{"formula": "N occupying the oxygen site in a-InGaZnO4", "case": "O site with bonds to Ga (1.83, 1.85 Å) and Zn (1.96 Å) before defect formation, ε_F at the CBM, μ = ½E(N2) and ½E(O2)", "xc": "DD-PBE0", "remark": "a learned potential made the glass; not checked against measurements, and a related check on crystals missed; a single hole may be bound too weakly; one site in one model", "defect formation energy E^f[X^q] for q = 0 [eV]": 4.57}
{"formula": "tetragonal NiZn", "xc": "RPBE + Boltzmann transport", "remark": "the same calculation in r2SCAN missed its lab check", "a-axis electron mean free path at 295 K, ρλ/ρ_ph [nm]": 24.2, "λ_c at 295 K, electron mean free path from (ρλ)_c/ρ_ph,c [nm]": 24.2, "current-weighted electron MFP along a at 295 K [nm]": 25.7, "c-axis electron mean free path at 295 K (current-weighted average) [nm]": 25.6}
{"formula": "MoOF4* + BH2* → MoOF3* + BH2F* on Mo(110)", "xc": "harmonic transition-state theory on rev-vdW-DF2", "remark": "this method missed its lab check on barriers", "log10 of the forward rate constant in s⁻¹ at 200 °C, per site at unit coverages": 3.2, "log10 of the forward rate constant in s⁻¹ at 300 °C, per site at unit coverages": 4.9, "log10 of the forward rate constant in s⁻¹ at 400 °C, per site at unit coverages": 6.1, "log₁₀(k_−1/s⁻¹), reverse step, per site with θ = 1 for each reacting adsorbate, T = 300 °C": 2.3}
{"formula": "solid Fe(C8H7F3NOS)2(OtBu) (C8H7F3NOS has SMILES Cc1nc(C=C([O-])C(F)(F)F)sc1C)", "case": "molecular crystal, sp. gr. P-1, Z(primitive) = 2", "xc": "r2SCAN-D4//rev-vdW-DF2", "remark": "the same calculation in rev-vdW-DF2 missed its lab check on differences between like compounds", "energy of sublimation in the static-lattice approximation [kJ mol⁻¹]": 168.3, "latent heat of sublimation at 298 K, estimated by subtracting 2RT from the static energy [kJ mol⁻¹]": 163.3, "D4 dispersion correction to the static sublimation energy [kJ mol⁻¹]": 105.8}
{"formula": "zinc blende GaN co-doped with 8.33% Zn and 8.33% Hf on the cation sites", "case": "zero pressure, one Ga40Zn4Hf4N48 SQS", "xc": "r2SCAN+rVV10", "remark": "not checked against measurements", "total energy difference with respect to the wurtzite phase [meV per formula unit]": 7.9}
{"formula": "a shorted capacitor of tetragonal (P4mm) BaTiO3 (001) between SrO-ended SrRuO3(001) electrodes", "case": "17 cation planes thick, ending in TiO2, at -0.6% biaxial strain, cubic perovskite SrRuO3 strained to fit the film, abrupt single-domain model", "xc": "PBEsol on r2SCAN+rVV10 geometries", "remark": "the same calculation in r2SCAN+rVV10 missed its lab check; sensitive to spin; a band edge may be pinned at the Fermi level; includes any change in the interface's bonding", "electron barrier with polarization pointing away from the electrode minus that with it pointing toward the electrode [eV]": 0.80}
{"formula": "adlayer of atomic Cl on Ru/Si-terminated CsCl-type RuSi(110)", "case": "surface cell area 0.97 nm²", "xc": "optB88-vdW//rev-vdW-DF2", "remark": "not checked against measurements", "mean energy of formation per adsorbate from Cl2(g) at 8.2 per nm² [eV]": -1.60, "mean energy of formation per adsorbate from Cl2(g) at 9.3 per nm² [eV]": -1.52, "mean energy of formation per adsorbate from Cl2(g) at 10.3 per nm² [eV]": -1.37, "mean energy of formation per adsorbate from Cl2(g) at 12.3 per nm² [eV]": -1.12}
{"formula": "α-quartz SiO2(0001) with a geminal silanol density of 9.7 nm⁻²", "case": "surface Si atom (bonded to 4 O; 1.0 Å below the surface's top heavy atom; one of 7 alike)", "xc": "PBEsol ΔSCF on r2SCAN+rVV10 geometries", "remark": "its lab check passed, but had no case like this", "Si 2p3/2 CEBE (vs. vacuum, calibrated to one measured line) [eV]": 108.46, "ΔBE(Si 2p3/2) vs. the substrate peak [eV]": 0.03}
{"formula": "tungsten–lead neutral-atom pair in isolation", "case": "lowest electronic state found, classical scattering, repulsive part of the potential, vs. center-of-mass energy", "xc": "scalar-relativistic LDA", "remark": "not checked against measurements", "momentum-transfer cross section at 100 eV [Å²]": 5.91, "momentum-transfer cross section at 300 eV [Å²]": 3.89, "momentum-transfer cross section at 1000 eV [Å²]": 2.29, "momentum-transfer cross section at 3000 eV [Å²]": 1.34}
{"formula": "TiSi2", "sg": "Fddd", "case": "C54 structure, axes b < a < c, in tension along [011], other stresses relaxed", "xc": "r²SCAN", "transverse strain ε_[100] under an applied tensile strain of 1% [%]": 0.0, "transverse strain ε_[100] under an applied tensile strain of 2.5% [%]": -0.1, "transverse strain ε_[100] under an applied tensile strain of 5% [%]": -0.3, "transverse strain ε_[100] under an applied tensile strain of 7.5% [%]": -0.5, "transverse strain ε_[100] under an applied tensile strain of 10% [%]": -0.7}
{"formula": "rutile GeO2", "sg": "P42/mnm", "case": "F migration by the interstitial mechanism, path: the lowest for long-range travel along one line, charge -1", "xc": "r²SCAN", "remark": "not checked against measurements", "diffusion barrier [eV]": 0.10}
{"formula": "4H-SiC", "sg": "No. 186", "case": "O atom occupying a C lattice site next to a vacancy on the C sublattice (O_C–V_C), 4H polytype, charge +1, spin 1/2, on the hexagonal site of C and the quasi-cubic site of C, about Cs symmetry, nucleus: Si with 2 C at 2.02 to 2.03 Å and 3 Si at 2.35 to 2.63 Å, 2.62 Å from the atom with the most spin", "xc": "HSE", "remark": "the isotropic part lacks core polarization", "smallest-magnitude principal value of the ²⁹Si hyperfine tensor [MHz]": 79.3, "²⁹Si A-tensor principal component of second-largest magnitude [MHz]": 98.6, "silicon-29 hyperfine interaction along the principal axis of strongest coupling [MHz]": 110}